First-principles data

crystal & symmetry & theory & remark & highest phonon wavenumber at q = 0 (without LO–TO splitting) [1/cm] \\
\hline
RuRhCo$_{2}$ & P4/mmm & MACE-MPA-0 (machine-learned potential) & without LO-TO splitting & 221 \\
EuIn$_{2}$Bi$_{2}$ & P$\bar{3}$m1 & PBEsol & without LO-TO splitting & 117 \\
CoNiSe$_{4}$ & P2/m & PBEsol & without LO-TO splitting & 245 \\
SrAg$_{2}$Hg & Cmcm & PET-OMAD-S (machine-learned potential) & without LO-TO splitting & 144 \\
Cd3F2Br4 & I4/mmm & PBEsol & without LO-TO splitting & 481 \\
TiTaAl$_{2}$ & Pmmm & MACE-MPA-0 (machine-learned potential) & without LO-TO splitting & 297 \\
Cd$_{2}$AsI & P3m1 & LDA & without LO-TO splitting & 219 \\
AgAl6 & R-3 & EAM (force field) & without LO-TO splitting & 270 \\
WRuO$_{4}$ & Cmmm & PBEsol & without LO-TO splitting & 775 \\
Cd$_{3}$Hg$_{2}$S$_{4}$Se & R3m & MACE-MPA-0+D3(BJ) (machine-learned potential) & without LO-TO splitting & 282 \\
lutetium orthotantalate (LuTaO$_{4}$) & Pc & SevenNet-0 (machine-learned potential) & without LO-TO splitting & 785 \\
ZrTa$_{4}$C$_{5}$ & C2/m & PET-MAD-S 1.6 (machine-learned potential) & without LO-TO splitting & 636 \\
Mn$_{2}$ZnAl & P4/mmm & PET-OMat-S (machine-learned potential) & without LO-TO splitting & 311 \\
Si3Ge2Sn & P3m1 & PET-OMat-S (machine-learned potential) & without LO-TO splitting & 450 \\
TiTaGe$_{2}$Si$_{2}$ & F222 & SevenNet-l3i5 (machine-learned potential) & without LO-TO splitting & 390 \\
IrCu$_{3}$Al$_{5}$ & Imm2 & PET-OMat-S (machine-learned potential) & without LO-TO splitting & 351 \\